Crystal & Case & Method & Remark & Result \\
\hline
Ru(0001) (clean surface) & reaction Hf(OtBu)4 → Hf(OtBu)3* + OtBu* (Hf(OtBu)4 = tetrakis(tert-butoxo)hafnium) at a full inhibitor layer of acetic acid (bound by AcOH → C2H3O2* + ½ H2; 7.6 per nm²), less one molecule per cell,, in-plane cell area 1.57 nm² & rev-vdW-DF2//r2SCAN+rVV10 & not checked against measurements; from a constrained structure, not a true saddle & apparent activation energy relative to the separated reactants 3.39 eV; activation barrier relative to the adsorbed state 4.00 eV; change in transition-state energy on inhibition, inhibited minus uninhibited, most favourable site on each surface 5.05 eV \\
amorphous Al2O3 with 7.2 OH per nm² & reaction O-H* + GaMe3 → O-GaMe2* + CH4 (GaMe3 = trimethylgallium) at a full inhibitor layer of aniline (bound by aniline + OH* → C6H6N* + H2O; 4.5 per nm²), 1.11 nm² cell & rev-vdW-DF2//r2SCAN+rVV10 & not checked against measurements; one patch of a glass that a learned potential made; the slab has a lower form & apparent activation energy relative to the separated reactants 1.19 eV; activation barrier relative to the adsorbed state 1.54 eV; change in transition-state energy on inhibition, inhibited minus uninhibited, most favourable site on each surface 1.87 eV; ΔE, separated reactants → adsorbed products 0.47 eV; ΔE, separated reactants → separated products -0.77 eV \\
bare W(110) & reaction MoCl5 → MoCl4* + Cl* at a full inhibitor layer of aniline (bound by aniline → C6H6N* + ½ H2; 2.0 per nm²), less one molecule per cell,, 1.48 nm² cell & optB88-vdW//r2SCAN+rVV10 & not checked against measurements & apparent activation energy relative to the separated reactants -6.37 eV; activation barrier relative to the adsorbed state 0.17 eV; change in transition-state energy on inhibition, inhibited minus uninhibited, most favourable site on each surface -0.38 eV; ΔE, separated reactants → adsorbed products -6.62 eV \\
a-SiO2 with a surface OH coverage of 4.1 per nm² & reaction O-H* + Ru(tmm)(CO)3 → O-Ru(CO)3(tmm·H)* (Ru(tmm)(CO)3 = tricarbonyl(trimethylenemethane)ruthenium) at a full inhibitor layer of pivalic acid (bound by tBuCOOH + OH* → C5H9O2* + H2O; 2.8 per nm²), in-plane cell area 1.45 nm² & r2SCAN+rVV10 & not checked against measurements; one patch of a glass that a learned potential made; the slab has a lower form & apparent activation energy relative to the separated reactants 1.74 eV; activation barrier relative to the adsorbed state 2.38 eV; change in transition-state energy on inhibition, inhibited minus uninhibited, most favourable site on each surface 1.58 eV; ΔE, separated reactants → adsorbed products 0.38 eV \\
Mo(110) (clean surface) & reaction Mo(CO)6 → Mo(CO)5* + CO* at a full inhibitor layer of butanoic acid (bound by nPrCOOH → C4H7O* + O* + ½ H2; 3.9 per nm²), in-plane cell area 1.54 nm² & rev-vdW-DF2//r2SCAN+rVV10 & not checked against measurements; an unconfirmed saddle; the inhibitors move aside, over an unknown barrier & apparent activation energy relative to the separated reactants 1.72 eV; activation barrier relative to the adsorbed state 2.10 eV; change in transition-state energy on inhibition, inhibited minus uninhibited, most favourable site on each surface 6.35 eV \\
amorphous Si3N4 with 4.3×10¹⁴ cm⁻² NH2 and 4.3×10¹⁴ cm⁻² NH & reaction [C5H9O2]* + MoO2Cl2 → Cl* + [C5H9O2]MoO2Cl at a full inhibitor layer of pivalic acid (bound by tBuCOOH + NH2* → C5H9O2* + NH3; 3.4 per nm²), in-plane cell area 1.16 nm² & HSE06-D3(BJ)//r2SCAN+rVV10 & not checked against measurements; a higher saddle may lie on the way; an unconfirmed saddle; its edge-sharing tetrahedra may be unusually reactive; one patch of a glass that a learned potential made; the slab has a lower form & apparent activation energy relative to the separated reactants 1.89 eV; activation barrier relative to the adsorbed state 2.29 eV \\
a-TiO2 with a surface OH coverage of 4.1 per nm² & reaction O-H* + MoO2Cl2 → O-MoO2Cl* + HCl at a full inhibitor layer of aniline (bound by aniline + OH* → C6H6N* + H2O; 2.7 per nm²), in-plane cell area 1.46 nm² & r2SCAN+rVV10 & not checked against measurements; one patch of a glass that a learned potential made & apparent activation energy relative to the separated reactants -0.92 eV; activation barrier relative to the adsorbed state 0.55 eV; change in transition-state energy on inhibition, inhibited minus uninhibited, most favourable site on each surface -0.05 eV; ΔE, separated reactants → adsorbed products -1.03 eV; ΔE, separated reactants → separated products -0.48 eV \\
clean TiN(100) & reaction [C4H9S]* + WF6 → F* + [C4H9S]WF5 at a full inhibitor layer of butanethiol (bound by BuSH → C4H9S* + ½ H2; 5.6 per nm²), less one molecule per cell,, in-plane cell area 1.78 nm² & r2SCAN+rVV10 & not checked against measurements; an unconfirmed saddle; the reference layer relaxed to a lower form & apparent activation energy relative to the separated reactants -0.41 eV; activation barrier relative to the adsorbed state 0.21 eV \\